Calculated properties

Task: estimate the r2SCAN result for BiAgEu (space group Pnma, no. 62).
Answer: modulus of rigidity (G) 24 GPa and Young's modulus E 61 GPa

Q: What does r2SCAN give for Sm2CoCrO6 (space group P21/c)?
A: The theoretical density is 7.70 g/cm³ and the decomposition energy ΔE_d (compound minus competing phases) is -1 meV atom⁻¹.